Calculated properties

* fluorinated (-111) surface of monoclinic HfO2 with 18.3 F atoms per nm², top Hf atom (originally bonded to 6 F; already out on the surface, 6.3 Å from its lattice site) carrying 1 C2H5 (the surface has 1 F fewer), in a rebuilt form of the surface, 1.31 nm² cell: r²SCAN+rVV10 (remark: the surface has many rebuilt forms, and lower ones may exist; the surface is metastable, as it has a lower form) Bader charge of the Hf atom 2.70 e, total Bader charge of the ligands -0.49 e, outward displacement of the Hf atom 0.05 Å, length of the Hf atom's shortest bond to the surface 2.18 Å, number of the Hf atom's remaining bonds to the surface 3